First-principles data

We ran r²SCAN+D3(BJ) on Mn substituting for Si in orthorhombic SiSe2 (Ibam) (1 in 12) and found that its energy of substitution is 0.5 eV.